Within transition-state theory on optB88-vdW//r²SCAN+rVV10, the reaction O-H* + HfCl4 → O-HfCl3* + HCl at a full inhibitor layer of isopropanol (bound by iPrOH + OH* → C3H7O* + H2O; 5.0 per nm²) on amorphous HfO$_{2}$ with 6.7×10¹⁴ OH/cm² (cell footprint 1.19 nm², gas pressure set to 10 Pa) (remark: not checked against measurements; from a constrained structure, not a true saddle; one patch of a glass that a learned potential made; with estimated vibrations) is found to have a decadic logarithm of the rate coefficient in s⁻¹ for reaction out of the adsorbed state at 250 °C of -10.9.